DFT results

Within PBEsol on HSE06 geometries, O-site F paired with Ge-site Y in α-quartz GeO₂ in P3₁21 (charge -1, spin 1/2, about C1 symmetry, nucleus: F with 1 Y at 2.16 Å and 1 Ge at 2.17 Å, part of the defect, 2.17 Å from the atom with the most spin) (remark: this charge is never the stable one) is found to have a net spin on the atom (in its Voronoi cell) of 0.126 electrons.
Antisite C on the Si sublattice paired with C-site N in 4H-SiC (4H polytype, charge 0, spin 1/2, on the hexagonal site of C and the quasi-cubic site of Si, about Cs symmetry, nucleus: C with 4 Si at 1.88 to 1.90 Å, 4.41 Å from the atom with the most spin) was studied in r2SCAN on HSE06 geometries, where its net spin on the atom (in its Voronoi cell) equals 0.018 electrons.
Within DD-PBE0 on HSE06 geometries, Sn-site Cu in cassiterite (SnO₂) (charge 0, spin 3/2, about C2v symmetry, nucleus: Sn with 6 O at 2.05 to 2.09 Å, 3.15 Å from the atom with the most spin, mean of 2 alike) (remark: the ground state is unsure) is found to have a net spin on the atom (in its Voronoi cell) of -0.001 electrons.
Hf-site Sr paired with Hf-site Y in o-HfO₂ in Pca2₁ (charge 0, spin 1/2, about C1 symmetry, nucleus: Hf with 7 O at 2.02 to 2.25 Å, 4.39 Å from the atom with the most spin) was studied in HSE06 (remark: a lower, rearranged state exists; the electron may be partly the host's own), where its net spin on the atom (in its Voronoi cell) equals 0.002 electrons and its net p spin on the atom (in its PAW sphere) equals 0.001 electrons.
O-site N paired with O-site N in hexagonal La₂O₃ in P3̄m1 (charge -1, spin 1/2, on the O site with 6 La at a mean 2.73 Å and the O site with 4 La at a mean 2.39 Å, about Cs symmetry, nucleus: La with 6 O at 2.37 to 2.80 Å and 1 N at 2.74 Å, 2.74 Å from the atom with the most spin) was studied in r2SCAN on HSE06 geometries (remark: this charge is never the stable one), where its net spin on the atom (in its Voronoi cell) equals -0.006 electrons.
O-site F paired with the Si vacancy in tetragonal ZrSiO₄ in I4₁/amd (charge 0, spin 1/2, about Cs symmetry, nucleus: Si with 4 O at 1.62 to 1.64 Å, 3.38 Å from the atom with the most spin) was studied in PBEsol on HSE06 geometries, where its net spin on the atom (in its Voronoi cell) equals 0.000 electrons.
Within DD-PBE0 on HSE06 geometries, Al-site vanadium in aluminum nitride (AlN) (charge -1, spin 3/2, about C1 symmetry, nucleus: Al with 4 N at 1.86 to 1.91 Å, 3.03 Å from the atom with the most spin) is found to have a net spin on the atom (in its Voronoi cell) of 0.007 electrons.
A vanadium interstitial in zinc blende Si₀.₅Ge₀.₅ (an ordered alloy, charge +1, spin 2, about Td symmetry, nucleus: Si with 4 Ge at 2.40 Å, 6.06 Å from the atom with the most spin, mean of 12 alike) was studied in DD-PBE0 on HSE06 geometries (remark: the ground state is unsure; a mean over unlike nuclei or directions), where its net spin on the atom (in its Voronoi cell) equals 0.009 electrons.